Task: estimate the RPBE result for an isolated Ru adatom on Rh(111) under 1.5% biaxial tensile strain (remark: not checked against measurements; functionals disagree on its spin).
Answer: adatom migration barrier for hopping in the most favorable direction 0.223 eV